First-principles data

Ru(CO)4 adsorbed on Ru/Si-terminated CsCl-type RuSi(110) precovered with 4.1 I per nm², 0.97 nm² cell | optB88-vdW//rev-vdW-DF2 (remark: the same calculation in rev-vdW-DF2 missed its lab check on clean surfaces; it may split as it lands) | change in adsorbate binding energy from the clean surface (positive = weakened, negative = strengthened): 0.90 eV
first intermediate in the aqueous cleavage of the Si-O bond of Si(OSiH3)F2-OSiH3 (a cluster model of SiO2) by F⁻, 6 further explicit waters, etchant at 1 mol/L, associative path; at this point: adduct | B3LYP-D4/C-PCM | Si–O_LG distance (LG: leaving group): 1.665 Å
H-occupied O vacancy in amorphous Ga-Zn oxide with Ga:Zn = 1:5, average, 5 sites, each with 1 Ga + 3 Zn around it | HSE06 (remark: a learned potential made the glass; not checked against measurements) | lowest activation energy for one-step transfer of H from metal to oxygen forming OH, charge +1: 1.36 eV
2H-AlN, Mo substituting for Al (MoAl), charge +1, spin 1, about C3v symmetry, nucleus: N with 3 Al at 1.91 Å and 1 Mo at 2.06 Å, 2.06 Å from the atom with the most spin | DD-PBE0 on HSE06 geometries | ¹⁴N isotropic hyperfine coupling constant: -2.17 MHz | nitrogen-14 anisotropic hyperfine parameter (A∥ − a)/2: -1.18 MHz | ¹⁴N quadrupole coupling constant e²qQ/h: 0.79 MHz | integrated spin magnetization in the atom's Voronoi volume: 0.082 electrons
(111) surface of germanium with every outermost atom terminated by a single hydrogen atom, etch step (*Ge)3GeH + CF3(g) → (*Ge)3Ge• + CHF3(g) (CF3• taking H), 1.25 nm² surface cell | HSE06-D3(BJ)//r2SCAN+rVV10 with a ωB97M-V cluster correction (remark: r2SCAN+rVV10 missed its lab check on barriers; no saddle was found; semilocal DFT tends to lower or remove radicals' barriers; the barrier from the intact adsorbed state is unknown) | overall barrier height (greatest energy of any state above any preceding one, desorption steps included): 0.13 eV
IrAl/Zn0.67Mg0.33O/IrAl stack in short circuit ((0001)-oriented wurtzite film, Ir-terminated (001) electrodes), IrAl of CsCl structure type constrained to the film's in-plane cell, ordered alloy 8 cationic layers thick with minority cations along zigzag chains, one domain, sharp interfaces | r2SCAN+rVV10 (remark: not checked against measurements; the electrode is strained by up to 6.2%; a band edge is near the Fermi level in r2SCAN+rVV10, so carriers may spill into the film) | out-of-plane polarization P_z of the film's central structure, evaluated at zero field with the nonpolar layered hexagonal phase as the reference: 84.7 μC/cm² | electric displacement field at the center of the film: 86.3 μC/cm²
α-quartz SiO2(10-10) with 7.6 vicinal silanols per nm², after replacing 0.8 OH per nm² by Cl, 1.31 nm² surface cell | r2SCAN+rVV10 | number of cleaved back bonds in the supercell: 0
hydroxylated (-111) surface of monoclinic ZrO2 with 4.5 bridging OH groups per nm², Al atom (bonded to 3 C, and to O of the surface) of intact adsorbed AlEt3, coverage 0.75 × 10¹⁴ cm⁻² | r2SCAN ΔSCF on r2SCAN+rVV10 geometries (remark: not checked against measurements; a bond of the surface opens) | ΔBE(Al 2p3/2) relative to Al bound to 3 C in TEAl vapor: -2.25 eV | initial-state part of the Al 2p3/2 shift (relative to Al bonded to 3 C in gaseous AlEt3): -0.98 eV | final-state (screening) part of the Al 2p3/2 shift (relative to Al bonded to 3 C in gaseous AlEt3): -1.27 eV
gas-phase ligand exchange between SnCl2 and BBr3 to form SnBrCl and BBr2Cl | transition-state theory with Eckart tunneling on ωB97M-V//ωB97X-D3(BJ) (remark: not checked against measurements; overstated, as the saddle lies below the reactants) | high-pressure-limit log₁₀(reaction efficiency per collision) at 100 °C: -3.5 | high-pressure-limit log₁₀(reaction efficiency per collision) at 200 °C: -3.9 | high-pressure-limit log₁₀(reaction efficiency per collision) at 300 °C: -4.2 | high-pressure-limit log₁₀(reaction efficiency per collision) at 400 °C: -4.4
amorphous oxide of In and Ga in the atomic ratio 1:1, O atom (bonded to 2 In and 1 Ga; 3.13 Å from the defect) at an O vacancy (charge 0; the missing O was bonded to 3 In and 1 Ga; nearest metals In at 1.6 Å, In at 2.0 Å, Ga at 2.4 Å, In at 2.4 Å and In at 3.7 Å) | r2SCAN (remark: not checked against measurements; a learned potential made the glass; with the core hole its sign may differ) | initial-state O 1s core-level binding energy shift relative to the O average in the defect-free film: 0.04 eV | initial-state contribution to the O 1s binding energy shift, referenced to the same atom with no defect present: -0.01 eV
amorphous In-Ga-Zn oxide (In:Ga:Zn = 2:1:3), O atom (bonded to 4 Zn; 3.35 Å from the defect) at an O vacancy holding one H (charge +1; as H on metal; the missing O was bonded to 3 In and 1 Zn; nearest metals In at 2.0 Å, In at 2.1 Å, Zn at 2.5 Å, In at 2.6 Å and Zn at 3.2 Å) | r2SCAN (remark: such values missed their lab check; a learned potential made the glass) | electric quadrupole coupling constant C_Q of the O-17 nucleus: 1.64 MHz | electric-field-gradient (EFG) asymmetry η: 0.89
3C-SiC (space group F-43m), B substituting for C adjacent to B substituting for Si (BC–BSi), 3C polytype, charge +1, spin 1/2, about Cs symmetry, nucleus: Si with 3 C at 1.87 to 1.90 Å and 1 B at 1.93 Å, 1.93 Å from the atom with the most spin | r2SCAN on HSE06 geometries (remark: probably depends on the cell's size; the isotropic part lacks core polarization) | ²⁹Si isotropic hyperfine coupling constant: 16.2 MHz | anisotropic part b of the silicon-29 hyperfine interaction (where A∥ = a + 2b): 0.74 MHz
gas-phase reaction Ru(cyclo[CHCHCHCHN])(EtCp) + Si(CH3)(OSiH3)3 → Ru(cyclo[CHCHCHCHN])(CH3) + Si(OSiH3)3(cyclo[C(CH2CH3)CHCHCHCH]), second reactant: a molecular model of a methyl; surface modeled: a low-k organosilicate | r2SCAN-D4//ωB97X-D3(BJ) (remark: not checked against measurements) | enthalpy of reaction at 298 K: 357.3 kJ/mol
reaction AlH(EtCp)* → AlH* + (EtCp)* on Al-terminated Ni2Al3(10-11) | RPBE//rev-vdW-DF2 | transition-state energy relative to the adsorbed reactant: 0.67 eV
ordered In0.5Al0.5P (space group P-4m2), Mn substituting for Al (MnAl), Δμ_i = 0 for all elements, relative to the elemental phases | HSE06 (remark: a hybrid suits this metal reservoir poorly; not checked against measurements) | formation energy with the Fermi level at midgap: 0.27 eV | equilibrium charge state for a mid-gap Fermi level: -1 e | defect formation energy ΔH_D,q (q = 0, E_F = E_V): 1.09 eV | defect formation energy ΔH_D,q (q = -1, E_F = E_V): 1.41 eV
clean C54-TiSi2(001), surface Si atom (bonded to 2 Si and 4 Ti, and to Si of the adsorbate; 0.1 Å above the adsorbate-free surface's top heavy atom) beside intact adsorbed Si(OEt)4, coverage 0.64 × 10¹⁴ cm⁻² | r2SCAN ΔSCF on r2SCAN+rVV10 geometries (remark: its lab check passed, but had no case like this; the thin slab distorts; the surface is metastable, as it has a lower form) | binding energy of the Si 2p3/2 photoemission line (zero at the Fermi level, calibrated using one measured line): 99.05 eV | Si 2p3/2 BE shift from the substrate signal: 0.08 eV | Si 2p3/2 BE shift from the substrate line (initial-state part only): 0.13 eV | final-state relaxation term in BE(Si 2p3/2) − BE(substrate Si 2p3/2): -0.05 eV
the gas-phase abstraction Ta((CH3)3CN)(N(CH3)2)3 + OH → Ta(CH3C(CH2)(CH3)N)(N(CH3)2)3 + H2O | PW6B95-D3(BJ)//ωB97X-D3(BJ) (remark: the same calculation in ωB97M-V missed its lab check on transition metals' reaction enthalpies) | enthalpy of reaction at 298 K: -60.1 kJ/mol
HfO2 (space group Pca21), C on O's site next to Sc on Hf's site, charge 0, spin 1/2, on the O site with 3 Hf at a mean 2.10 Å, about C1 symmetry, nucleus: O with 3 Hf at 2.04 to 2.12 Å, 2.65 Å from the atom with the most spin | HSE06 (remark: this charge is never the stable one; the electron may be partly the host's own) | isotropic hyperfine parameter a for ¹⁷O: -10.6 MHz | anisotropic part b of the ¹⁷O hyperfine interaction (A∥ = a_iso + 2b): -4.10 MHz | ¹⁷O NQCC: 1.79 MHz | EFG asymmetry (V_xx − V_yy)/V_zz: 0.37 | integrated spin magnetization in the atom's Voronoi volume: 0.029 electrons | s-orbital spin population in the atom's PAW sphere: 0.001 electrons
surface step chd* → cyclo[CH2CHCHCHCHCH]* + H* on the Ru(0001) surface carrying 2.0 preadsorbed CH2CHCHCH2 per nm², 1.02 nm² cell, chd: 1,3-cyclohexadiene | harmonic transition-state theory on rev-vdW-DF2 (remark: this method missed its lab check on clean surfaces' barriers; the barrier may be too high, as the path starts above the reactants' lowest state; any barrier to entering the layer is left out; may be too fast, as any rise to the separated fragments isn't counted) | log10 of the reactive sticking coefficient at 300 °C, neglecting site blocking by the layer: 0.0
a-InGaZnO (In:Ga:Zn = 5:1:3), O atom (bonded to 1 Ga and 2 Zn; 2.57 Å from the defect) at an O vacancy holding two H (charge 0; as two H on metals; the missing O was bonded to 2 In and 2 Zn; nearest metals In at 2.1 Å, Zn at 2.3 Å, In at 2.4 Å, Zn at 2.6 Å and Zn at 3.7 Å) | r2SCAN (remark: not checked against measurements; a learned potential made the glass; with the core hole its sign may differ) | initial-state O 1s core-level binding energy shift relative to the O average in the defect-free film: 0.00 eV | initial-state contribution to the O 1s binding energy shift, referenced to the same atom with no defect present: -0.45 eV
N2H4* → NH2NH* + H* on Mo(321) precovered with 3.0 (CH3)3CN/nm², surface cell area 1.67 nm² | harmonic transition-state theory on r2SCAN+rVV10//rev-vdW-DF2 (remark: the same calculation in rev-vdW-DF2 missed its lab check on clean surfaces' barriers; the layer has a lower arrangement that the search missed; the search may have missed a lower arrangement of the layer) | log10 of the forward rate constant in s⁻¹ at 200 °C: 9.0 | log10 of the forward rate constant in s⁻¹ at 300 °C: 9.8 | log10 of the forward rate constant in s⁻¹ at 400 °C: 10.4
hydroxylated (111) surface of bixbyite-type Y2O3 with a bridging OH coverage of 3.1 nm⁻², surface Y atom (bonded to 5 O, and to F and O of the adsorbate; 1.6 Å below the adsorbate-free surface's top heavy atom) beside the adsorbed product of the step OH* + CF3COOH → O2CCF3* + H2O, coverage 0.52 × 10¹⁴ cm⁻² | HSE06 ΔSCF on r2SCAN+rVV10 geometries (remark: its lab check passed, but had no case like this; the product may have lower forms; less sure for a transition metal in a compound) | Y 3d5/2 BE shift from the substrate signal: 0.28 eV
h-BN (space group P63/mmc), B on N's site next to interstitial H, at the measured lattice, charge -1, atom: N with 3 B at 1.42 to 1.46 Å, 2.6 Å from the defect | PBEsol ΔSCF on r2SCAN geometries (remark: such values missed their lab check) | N 1s XPS chemical shift relative to the defect-free host: -1.33 eV
clean W(110) surface, I atom (bonded to 3 W of the surface) of reacted TiI4 (split into I3Ti (on W) and I (on W)), coverage 0.88 × 10¹⁴ cm⁻² | RPBE ΔSCF on r2SCAN+rVV10 geometries (remark: its lab check passed, but had no case like this; other products may be lower) | binding energy of the I 3d5/2 photoemission line (zero at the Fermi level, calibrated using one measured line): 620.46 eV
amorphous In-Ga oxide (In:Ga = 1:5), O atom (bonded to 1 In and 2 Ga; 3.84 Å from the defect) at interstitial H (charge -1; as a hydroxyl; nearest metals Ga at 2.4 Å, Ga at 2.7 Å, In at 2.7 Å, Ga at 2.8 Å and In at 3.2 Å) | r2SCAN (remark: such values missed their lab check; a learned potential made the glass; it may ionize in a larger cell; metals trap two of the electrons, and in HSE06 such forms are almost never as stable as charge +1) | electric quadrupole coupling constant C_Q of the O-17 nucleus: 4.56 MHz | electric-field-gradient (EFG) asymmetry η: 0.51
a-InGaZnO4 (cooling rate 3 K/ps), O atom (bonded to 2 In and 1 Ga; to 2 In and 2 Ga without the defect; 2.98 Å from the defect) at an O vacancy holding one H (charge +1; as H on metal; the missing O was bonded to 1 In, 1 Ga and 1 Zn; nearest metals Ga at 1.9 Å, Zn at 1.9 Å, In at 2.2 Å, Ga at 3.5 Å and Ga at 3.5 Å) | HSE06 on r2SCAN geometries (remark: such values missed their lab check; a learned potential made the glass) | electric quadrupole coupling constant C_Q of the O-17 nucleus: 4.28 MHz
a-InGaZnO (In:Ga:Zn = 2:1:1), O atom (bonded to 2 In, 1 Ga and 1 Zn; 2.74 Å from the defect) at an O vacancy with one H 2.9 Å away (charge -1; as H on metal; the missing O was bonded to 2 In, 1 Ga and 1 Zn; the metals nearest to the vacant site are Ga at 1.6 Å, In at 1.9 Å, Zn at 2.3 Å, In at 2.3 Å and Zn at 3.0 Å) | HSE06 on r2SCAN geometries (remark: such values missed their lab check; a learned potential made the glass; it may ionize in a larger cell; metals trap two of the electrons, and in HSE06 such forms are almost never as stable as charge +1) | electric quadrupole coupling constant C_Q of the O-17 nucleus: -3.34 MHz
Ruddlesden-Popper Sr5Ti4O13, (001) film clamped to the lattice of LaNiO3, space group Ccce | r2SCAN+rVV10 (remark: not checked against measurements) | Ti-site ECoN: 5.9 | maximum deviation of titanium from its ideal crystallographic position: 0.05 Å | maximum deviation of oxygen from its ideal crystallographic position: 0.25 Å
amorphous HfSiO4, reaction Si-O + CH3OH → Si-OCH3 + H-O of one molecule with one Si-O bond, at one 1.6 Å bond picked for a low transition state, with the attacked Si bonded to 4 O, and the leaving O to 1 Si and 1 Hf at an angle of 151° to the bond, at the transition state | r2SCAN+rVV10 (remark: a learned potential made the glass; the attacked bond doesn't fully break) | imaginary-mode wavenumber with the rest of the host held rigid: 699 cm-1 | r(Si_attacked–O_leaving): 1.73 Å | distance of the molecule's oxygen atom from the attacked silicon atom: 1.79 Å | r(O_mol···H_transferred): 1.32 Å | distance between the leaving-group oxygen and the transferring hydrogen: 1.14 Å
hydroxylated α-Al2O3(0001) (15.3 bridging OH/nm²), C atom (in C13H17HfO; bonded to 3 H and C; C-C 1.50 Å) of the adsorbed product of the step O-H* + Hf(MeCp)2Me(OMe) → O-Hf(MeCp)2(OMe)* + CH4, coverage 0.73 × 10¹⁴ cm⁻² | r2SCAN ΔSCF on r2SCAN+rVV10 geometries (remark: not checked against measurements; the product may have lower forms) | initial-state part of the C 1s shift (relative to C bonded to 3 H and C in gaseous Hf(MeCp)2Me(OMe)): -0.45 eV
amorphous In-Ga-Zn oxide (In:Ga:Zn = 3:1:1), O atom (neighbours Ga at 1.86 Å (which has 4 O), Ga at 2.09 Å (4 O), In at 2.17 Å (6 O), In at 2.33 Å (6 O); 2.36 Å from the defect) at an O vacancy (charge 0; the missing O was bonded to 1 In and 2 Ga; nearest metals In at 1.5 Å, Ga at 1.6 Å, Ga at 2.4 Å, Zn at 2.7 Å and In at 3.4 Å) | LAK ΔSCF on r2SCAN geometries (remark: not checked against measurements; a learned potential made the glass) | O 1s core-level binding energy shift relative to the O average in the defect-free film: 0.53 eV
V segregant at the Ti-terminated Mo(110)/TiN(111) coincidence interface, 0.98 nm² of interface per solute atom, surface cell ratio 14:13, relative rotation 0.8°, residual TiN strain 0.2% / -2.7% | PBEsol (remark: not checked against measurements; an idealized interface, with no sites tried inside the TiN) | solute segregation energy to the lowest-energy site from a substitutional site in bulk Mo (negative if bound): 0.06 eV